compound & system & theory & remark & net s spin on the atom (in its PAW sphere) [electrons] & net p spin on the atom (in its PAW sphere) [electrons] \\
\hline
amorphous InGaZnO4 of low density (5.24 g/cm³) & O atom (neighbours Zn at 1.93 Å (which has 4 O), In at 2.01 Å (3 O), In at 2.12 Å (5 O); 2.68 Å from the defect) at an O vacancy (charge +1; the missing O was bonded to 3 In and 1 Zn; nearest metals In at 1.6 Å, In at 2.0 Å, In at 2.8 Å, Zn at 2.8 Å and Zn at 3.3 Å) & r2SCAN & a learned potential made the glass; this form is never the stable one in HSE06 & 0.005 & 0.091 \\